{"formula": "clean Ru(0001)", "case": "C atom (in C6H18HfN3; bonded to 3 H and N; C-N 1.44 Å) of the adsorbed product of the step Hf(NMe2)4 → Hf(NMe2)3* + NMe2*, adsorbed at an areal density of 0.99/nm²", "xc": "r2SCAN ΔSCF on r2SCAN+rVV10 geometries", "remark": "not checked against measurements; the product may have lower forms", "C 1s core-electron binding-energy shift excluding final-state relaxation, relative to C coordinated by 3 H and N in gas-phase Hf(NMe₂)₄, once the work function of the surface without adsorbates is added [eV]": 1.46}
{"formula": "bare TiN(100)", "case": "C atom (bonded to 2 H, C and S) of intact adsorbed EtSH, coverage 0.86 per nm²", "xc": "r2SCAN ΔSCF on r2SCAN+rVV10 geometries", "remark": "not checked against measurements", "initial-state part of the C 1s shift (relative to C bonded to 2 H, C and S in gaseous EtSH, after adding the adsorbate-free surface's work function) [eV]": 0.46}